First-principles data

Calculations on CuCdAlO3 [Cm] with r2SCAN yield a computed E_gap of 0.0 eV.

Calculations on RhZn7 [Fm-3m] with SG4 yield a bulk modulus B0 of 126 GPa.